Simulation summary

Compound	System	Theory	Remark	Result
surface-hydroxylated (0001) α-Al₂O₃ (areal density of bridging OH = 15.3 nm⁻²)	Cl atom (in Cl3Ta; bonded to Ta) of the adsorbed product of the step O-H* + O-TaCl4* → (O)2TaCl3* + HCl (earlier: TaCl5 binds at O-H and loses Cl as HCl), adsorbate coverage of 0.73 per nm²	r2SCAN ΔSCF on r2SCAN+rVV10 geometries	not checked against measurements; the product may have lower forms	Cl 2p3/2 BE shift from the 5-atom average of Cl bonded to Ta in gas-phase TaCl₅ -2.72 eV; initial-state contribution to the Cl 2p3/2 XPS shift relative to Cl bonded to Ta in the isolated TaCl₅ molecule, averaged over 5 such atoms -1.99 eV; screening contribution to the Cl 2p3/2 CLS with respect to Cl bonded to Ta in TaCl₅(g), averaged over 5 such reference atoms -0.73 eV
gaseous CF2I	name: difluoroiodomethyl radical	binary-encounter-Bethe (BEB) theory on G0W0 levels//ωB97X-D3(BJ)	not checked against measurements	total ionisation cross section σ_ion for 70 eV electrons 8.71 Å²; total ionisation cross section σ_ion for 100 eV electrons 8.61 Å²; total ionisation cross section σ_ion for 200 eV electrons 7.06 Å²; total ionisation cross section σ_ion for 500 eV electrons 4.29 Å²; total ionisation cross section σ_ion for 1000 eV electrons 2.65 Å²